PBEsol (partly with r2SCAN force constants) + T-matrix and Boltzmann transport predicts that Pd_{Si} in 4H-silicon carbide (4H polytype, hexagonal (h) Si site, charge +2, no free-carrier scattering, 1e20 defects/cm³, averaged over directions) (remark: the same calculation in r2SCAN missed its lab check on dopants that give free carriers; the defect's scattering is probably a little low; from a small supercell, whose images affect the defect strongly) has a lattice thermal conductivity (T = 300 K, boundary mean free path Λb = 20 nm) of 24.1 W m-1 K-1, a lattice thermal conductivity (T = 300 K, boundary mean free path Λb = 100 nm) of 50.0 W m-1 K-1 and a lattice thermal conductivity (T = 300 K, boundary mean free path Λb = 1000 nm) of 80.6 W m-1 K-1.